a free-standing (001) film of 6 cation layers cut from polar orthorhombic (Pca21) Hf0.5Zr0.5O2, polar axis c, Hf and Zr in alternate planes, 1×2 cell, with 2 × (OH⁻ added on the positive face and H⁺ added on the negative face), doped with 1 Mg for Hf and 1 O vacancy per 53 Å² cell, dopants in the outermost cation layer at the polarization's positive face; one-shot HSE06 on r2SCAN+rVV10 orbitals and geometries (remark: not checked against measurements); solution energy (taking up rock-salt MgO and giving off monoclinic HfO2) 0.179 eV per Mg